Calculations on an O atom (bonded to 2 Ga and 1 Zn; 3.02 Å from the defect) at an O vacancy holding one H (charge +1; as H on metal; the missing O was bonded to 2 Ga and 1 Zn; nearest metals Ga at 1.8 Å, Zn at 2.1 Å, Ga at 2.8 Å, Zn at 2.9 Å and Ga at 3.2 Å) in amorphous Ga-Zn oxide (Ga:Zn = 1:1) with LAK on r2SCAN geometries (remark: such values missed their lab check; a learned potential made the glass) yield an electric quadrupole coupling constant C_Q of the O-17 nucleus of 5.47 MHz.
With PBEsol on r2SCAN geometries, we obtain for an Ir atom inserted into amorphous Hf₂Si₂O₅N₂ (q = 0, mean over supercells) (remark: not checked against measurements; a learned potential made the glass) a migration energy barrier to a distance of 10 Å, referenced to the lowest site of 2.81 eV.
With CCSD(T)//ωB97X-D3(BJ), we obtain for vapor-phase BCl₃ addition to CrO₂Cl₂ producing CrO(BCl₂O)Cl₃ (remark: not checked against measurements) a H(products) − H(reactants) at 298 K of 68.1 kJ/mol.
With r²SCAN, we obtain for AlSb:Be (F-43m, N_Be = 2.7×10²⁰ cm⁻³, 1.56% of Al sites) (periodic dopant array, charge state q = 0, cell fixed to the undoped r2SCAN+rVV10 lattice, no SOC) (remark: not checked against measurements) an energy of the L valley above the CBM (undoped) of 0.229 eV, a change in L-valley energy upon doping, measured from the conduction band edge of -0.005 eV, an energy of the Γ valley above the CBM (undoped) of 0.626 eV and a doping shift ΔE_Γ − ΔE_c of the CB valley at Γ relative to the band edge of -0.005 eV.
With r2SCAN with HSE06 band edges, we obtain for K on Ti's site in tetragonal BaTiO3 in P4mm (remark: the perfect host is probably unstable at 0 K; a charge may not be stable; the host's gap is unsure; the carriers probably lie mostly on the host's atoms) a (-3/+1) transition level above the valence band of 0.88 eV and a (-3/+1) transition level below the conduction band of 2.43 eV.
Calculations on CH₃N on η2-CuAl(001) with mixed Al/Cu termination (cell axes ordered b < c < a) with r2SCAN+rVV10//rev-vdW-DF2 (remark: the same calculation in rev-vdW-DF2 missed its lab check) yield a formation energy E_f with respect to gaseous CH₄, NH₃ and H₂ of 0.88 eV.
Calculations on one Ti atom on defective free-standing monolayer 1H-MoS₂ (a single V_S in the upper face) under 2% biaxial tension (adsorption from the upper side, relaxed) with r2SCAN+rVV10 (remark: this method missed its lab check) yield an out-of-plane position relative to the sheet center plane of 1.83 angstrom.
With r²SCAN, we obtain for He trapped at a vacancy in Ti in P63/mmc (He next to 3 Ti) (remark: rough, from a coarse k-mesh) a defect relaxation volume of -0.4 Å^3.
Calculations on splitting of chemisorbed SiClI₃ into adsorbed SiI₃ and a chlorine adatom on Si-terminated Mo₅Si₃(110) with r2SCAN+rVV10//rev-vdW-DF2 (remark: not checked against measurements) yield a ΔE_rxn (species adsorbed separately) of -0.22 eV.
Calculations on mode I cleavage on (011) in orthorhombic titanium disilicide in Cmcm, no. 63 (C49-type structure, axes a < c < b, cut along a corrugated surface whose sides mesh by 0.40 Å, Si terminating both sides) with RPBE on rescaled r2SCAN geometries (remark: not checked against measurements; this cut was chosen for its relaxed work, and a flat one may break fewer bonds) yield an ideal work of separation W_sep to create two unrelaxed surfaces of 3.16 J/m^2 and a σ_max of the rigid traction–separation curve (estimated at the r²SCAN peak position) of 29.8 GPa.
With r²SCAN, we obtain for an O atom (bonded to 4 In; 3.88 Å from the defect) at interstitial H (charge -1; as a hydroxyl; nearest metals Zn at 2.3 Å, In at 2.4 Å, In at 2.5 Å, In at 3.0 Å and In at 3.2 Å) in amorphous InGaZnO_x (In/Ga/Zn molar ratio 3/1/1) (remark: not checked against measurements; a learned potential made the glass; it may ionize in a larger cell; metals trap two of the electrons, and in HSE06 such forms are almost never as stable as charge +1; without the cell's charged background, about 0.2 eV higher per unit of positive charge; with the core hole its sign may differ) an O 1s binding energy shift in the initial-state approximation, relative to the O mean in the pristine film of -0.10 eV and an initial-state ΔBE(O 1s) vs. the same atom without the defect of -0.28 eV.
With harmonic transition-state theory on r2SCAN+rVV10//rev-vdW-DF2, we obtain for the reaction Hf(N(CH3)2)2(NH3)(Cp)* → Hf(HN(CH3)2)(N(CH3)2)(NH2)(Cp)* on Hf/N-terminated HfN(100) (remark: the same calculation in rev-vdW-DF2 missed its lab check on barriers; a much lower path may exist; further bonds break past the saddle) a log10 of the forward rate coefficient in s⁻¹ at 200 °C of -0.1, a log10 of the forward rate coefficient in s⁻¹ at 300 °C of 2.3, a log10 of the forward rate coefficient in s⁻¹ at 400 °C of 3.9 and a log10 of the reverse rate constant in s⁻¹ at 300 °C of -5.3.
Calculations on the decomposition of surface-bound SiCl₄ to surface-bound SiCl₃ and Cl on Si-terminated IrSi(011) (b < a < c) bearing an Si precoverage of 7.6 per nm² (supercell area of 1.57 nm²) with harmonic transition-state theory on r2SCAN+rVV10//rev-vdW-DF2 (remark: the same calculation in rev-vdW-DF2 missed its lab check on clean surfaces' barriers; the saddle is mainly another motion than the bond's breaking; may be too fast, as any rise to the separated fragments isn't counted) yield a log10 of the forward rate coefficient in s⁻¹ at 200 °C of 7.5, a log10 of the forward rate coefficient in s⁻¹ at 300 °C of 8.3, a log10 of the forward rate coefficient in s⁻¹ at 400 °C of 8.9 and a reactive sticking coefficient at 300 °C (log10) of -3.9.
Calculations on Ge on Si's site next to interstitial C in diamond cubic Si in Fd-3m (net spin 0 μB at charge 0 and 1 μB at charge -1) with HSE (remark: such values missed their lab check) yield an emission FWHM at 0 K for hole capture in charge state -1 of 0.15 eV.
With ωB97X-D3(BJ), we obtain for the gas-phase protonolysis TS for MoCl₂F₃ + HF → MoClF₄ + HCl (doublet pathway) an interatomic distance R(Mo-Cl) of the cleaving bond of 2.56 angstrom, a Mayer bond index of the breaking Mo···Cl bond of 0.59, an interatomic distance R(H-F) of the cleaving bond of 1.24 angstrom, a Mayer bond index of the breaking H···F bond of 0.34, an incipient Mo–F bond distance of 2.05 angstrom and a Mo–F Mayer bond order (forming bond) of 0.51.
Calculations on C on B's site next to C on N's site in h-BN in P63/mmc (at the measured lattice, charge +1, spin 1/2, about C2v symmetry, nucleus: C with 1 C at 1.43 Å and 2 B at 1.54 Å, part of the defect and with the most spin) with PBEsol on HSE06 geometries yield a ¹³C Fermi contact term a of 22.0 MHz, an anisotropic ¹³C HFC A_aniso (A∥ = A_iso + 2A_aniso) of 36.8 MHz and a N↑ − N↓ in the atom's Voronoi cell of 0.390 electrons.